First-principles data

Formula & Case & Method & Remark & Result \\
\hline
the aqueous equilibrium [Rh(NH3)(H2O)5]³⁺ ⇌ [Rh(NH3)(OH)(H2O)4]²⁺ + H⁺ & - & ωB97M-V/SMD//B3LYP-D4 with 12 explicit outer waters & this method missed its lab check; the method's mean absolute error on like measurements is 1.6 log units & negative base-10 logarithm of the acid dissociation constant at 25 °C 0.8; standard Gibbs free energy of reaction at 25 °C 4.7 kJ/mol \\
reaction [Y(C$_6$H$_6$O$_7$)(H$_2$O)$_5$]⁺(aq) ⇌ [Y(C$_6$H$_5$O$_7$)(H$_2$O)$_5$](aq) + H⁺(aq) & ligand, in any protonation state: citrate & ωB97M-V/SMD//B3LYP-D4 with 12 explicit outer waters & this method missed its lab check; the method's mean absolute error on like measurements is 1.6 log units & negative base-10 logarithm of the acid dissociation constant at 25 °C 5.6; standard Gibbs free energy of reaction at 25 °C 32.2 kJ/mol \\
acid dissociation [Zr(C$_6$H$_6$O$_7$)(H$_2$O)$_5$]²⁺ ⇌ [Zr(C$_6$H$_5$O$_7$)(H$_2$O)$_5$]⁺ + H⁺ in water & ligand, in any protonation state: citrate & ωB97M-V/C-PCM//B3LYP-D4 with no outer waters and a literature proton hydration energy & the same calculation in ωB97M-V/SMD missed its lab check & negative base-10 logarithm of the acid dissociation constant at 25 °C -6.6 \\